At the HSE06, on the structure from r2SCAN level, Ru2Ca2O7 (P2_1, No. 4) shows an electronic part of the relative permittivity (ε_el) of 6.84.
According to HSEsol, Ge11Si3Se20S8 (P222, No. 16) has an electronic part of the relative permittivity (ε_el) of 3.64.
According to HSE06, on the structure from r2SCAN+rVV10, W2VSe2S2 (P-1, No. 2) has an electronic part of the relative permittivity (ε_el) of 13.75.
According to PBE0, Ti3Zn2O8 (P-1, No. 2) has an electronic part of the relative permittivity (ε_el) of 4.69, a lowest optical phonon frequency ω_opt(Γ) of 75 cm-1 and a highest Γ-point phonon frequency including LO–TO splitting of 813 cm-1.
According to r2SCAN meta-GGA, Hf2Ba3O7 (I4/mmm, No. 139) has an electronic part of the relative permittivity (ε_el) of 4.16, a lowest optical phonon frequency ω_opt(Γ) of 64 cm-1, a highest Γ-point phonon frequency including LO–TO splitting of 685 cm-1, a mean wavenumber of the polar vibrational modes of 150 cm-1 and a minimum principal static dielectric constant ε_s,min of 21.6.
At the r2SCAN meta-GGA level, ZnSrO2 (Cmcm, No. 63) shows an electronic part of the relative permittivity (ε_el) of 3.87, a lowest optical phonon frequency ω_opt(Γ) of 25 cm-1, a highest Γ-point phonon frequency including LO–TO splitting of 676 cm-1 and a mean wavenumber of the polar vibrational modes of 26 cm-1.
According to r2SCAN meta-GGA, Ti2Y2O7 (P-1, No. 2) has an electronic part of the relative permittivity (ε_el) of 4.85, a lowest optical phonon frequency ω_opt(Γ) of 86 cm-1, a highest Γ-point phonon frequency including LO–TO splitting of 827 cm-1, a mean wavenumber of the polar vibrational modes of 198 cm-1 and a minimum principal static dielectric constant ε_s,min of 22.7.
According to r2SCAN0, Rb3Ba2W2O8(AsO4) (P21/m) has an electronic part of the relative permittivity (ε_el) of 2.47, a lowest optical phonon frequency ω_opt(Γ) of -53 cm-1 and a highest Γ-point phonon frequency including LO–TO splitting of 991 cm-1.
According to r2SCAN meta-GGA, Al4CuO8H3 (P-6m2, No. 187) has an electronic part of the relative permittivity (ε_el) of 3.56, a lowest optical phonon frequency ω_opt(Γ) of 45 cm-1, a highest Γ-point phonon frequency including LO–TO splitting of 1986 cm-1 and a mean wavenumber of the polar vibrational modes of 119 cm-1.
According to r2SCAN meta-GGA, GeBrCl (R3m, No. 160) has an electronic part of the relative permittivity (ε_el) of 4.75, a lowest optical phonon frequency ω_opt(Γ) of -42 cm-1 and a highest Γ-point phonon frequency including LO–TO splitting of 237 cm-1.
At the r2SCAN meta-GGA level, BeLiNaF4 (Pnma, No. 62) shows an electronic part of the relative permittivity (ε_el) of 1.80, a frequency of the lowest-lying optical mode of 67 cm-1, a highest Γ-point phonon frequency including LO–TO splitting of 976 cm-1 and an inverse effective dielectric constant (1/ε_∞ − 1/ε_0) of 0.378.
At the HSE06, on the structure from r2SCAN+U level, Nb2SnCoO8 (C2/m, No. 12) shows an electronic part of the relative permittivity (ε_el) of 4.77.
According to r2SCAN meta-GGA, Zr2Be2Ba4NaB6O18Cl3 (P4_2nm, No. 102) has an electronic part of the relative permittivity (ε_el) of 2.94, a lowest optical phonon frequency ω_opt(Γ) of 18 cm-1, a highest Γ-point phonon frequency including LO–TO splitting of 1437 cm-1 and a mean wavenumber of the polar vibrational modes of 67 cm-1.
According to DFT-LDA, NaLaScTaO6 (Pc) has an electronic part of the relative permittivity (ε_el) of 4.93, a lowest optical phonon frequency ω_opt(Γ) of 85 cm-1, a highest Γ-point phonon frequency including LO–TO splitting of 825 cm-1 and a mean wavenumber of the polar vibrational modes of 182 cm-1.
At the HSE06, on the structure from r2SCAN+U level, CrVO4 (Pmn21) shows an electronic part of the relative permittivity (ε_el) of 6.97.
At the HSE06, on the structure from r2SCAN+U level, CrAl7Be4O16 (Pm, No. 6) shows an electronic part of the relative permittivity (ε_el) of 3.14.
At the r2SCANh level, Sn2Ga3Lu4CsO15 (P3, No. 143) shows an electronic part of the relative permittivity (ε_el) of 3.20, a lowest optical phonon frequency ω_opt(Γ) of 26 cm-1 and a highest Γ-point phonon frequency including LO–TO splitting of 713 cm-1.
At the r2SCAN meta-GGA level, RuBi2Te4 (R-3m, No. 166) shows an electronic part of the relative permittivity (ε_el) of 36.09.
According to r2SCAN meta-GGA, InSb2Se4Cl (C2/m, No. 12) has an electronic part of the relative permittivity (ε_el) of 10.17, a lowest optical phonon frequency ω_opt(Γ) of 32 cm-1, a highest Γ-point phonon frequency including LO–TO splitting of 233 cm-1 and a mean wavenumber of the polar vibrational modes of 56 cm-1.
According to HSE06 hybrid DFT, SbBO3 (Pc, No. 7) has an electronic part of the relative permittivity (ε_el) of 2.94, a lowest optical phonon frequency ω_opt(Γ) of 50 cm-1 and a highest Γ-point phonon frequency including LO–TO splitting of 1462 cm-1.
At the r2SCAN meta-GGA level, LuPO4 (Cmcm) shows an electronic part of the relative permittivity (ε_el) of 3.16, a lowest optical phonon frequency ω_opt(Γ) of 58 cm-1 and a highest Γ-point phonon frequency including LO–TO splitting of 1192 cm-1.
According to r2SCAN meta-GGA, α-W2LuKO8 has an electronic part of the relative permittivity (ε_el) of 4.14, a lowest optical phonon frequency ω_opt(Γ) of 62 cm-1 and a highest Γ-point phonon frequency including LO–TO splitting of 944 cm-1.
At the r2SCAN meta-GGA level, La2HfTiO7 (Ima2) shows an electronic part of the relative permittivity (ε_el) of 4.73, a lowest optical phonon frequency ω_opt(Γ) of 5 cm-1, a highest Γ-point phonon frequency including LO–TO splitting of 764 cm-1 and a mean wavenumber of the polar vibrational modes of 149 cm-1.
According to HSEsol, ReOsGaAl2Si (C2) has an electronic part of the relative permittivity (ε_el) of 17.68, a lowest optical phonon frequency ω_opt(Γ) of 130 cm-1 and a highest Γ-point phonon frequency including LO–TO splitting of 466 cm-1.